DFT results

gas-phase reaction PH2(NEtMe) → PH3 + MeN=CHMe
functional: r2SCAN-D4//PBE0-D3(BJ)
remark: not checked against measurements
activation enthalpy at 298 K (one step): 305.6 kJ/mol

the gas-phase oxygen transfer Ir(MeCp) + N2O → IrO(MeCp) + N2
functional: r2SCAN-D4//ωB97X-D3(BJ)
remark: the same calculation in ωB97M-V missed its lab check on activation energies; strong spin-orbit coupling is left out
activation enthalpy at 298 K (from separated reactants, triplet path): -140.6 kJ/mol

gas-phase reaction BiH2(NH2) → BiH + NH3
functional: r2SCAN-D4//PBE0-D3(BJ)
remark: not checked against measurements; the products need a change of spin
activation enthalpy at 298 K (one step): 144.3 kJ/mol

gas-phase reaction POCl3 + HF → POFCl2 + HCl
functional: ωB97M-V//PBE0-D3(BJ)
remark: not checked against measurements; the barrier from the reactants' complex may be much higher
activation enthalpy at 298 K (one step, from separated reactants): 192.7 kJ/mol
Gibbs energy of activation at 298 K and 1 bar (one step, from separated reactants): 231 kJ/mol
Gibbs energy of activation at 500 K and 1 bar (one step, from separated reactants): 259 kJ/mol
Gibbs energy of activation at 700 K and 1 bar (one step, from separated reactants): 286 kJ/mol